Simulation summary

When a Ga atom (bonded to 5 O; 3.82 Å from the defect) at an O vacancy (charge +2; the missing O was bonded to 2 In and 1 Zn; nearest metals Zn at 2.1 Å, In at 2.2 Å, In at 2.4 Å, Ga at 3.1 Å and Ga at 3.4 Å) in glassy InGaZnO₄ is calculated with r²SCAN (remark: such values missed their lab check; a learned potential made the glass), the ⁷¹Ga quadrupole coupling C_Q (eQV_zz/h) is -25.6 MHz and the quadrupole asymmetry parameter η is 0.52.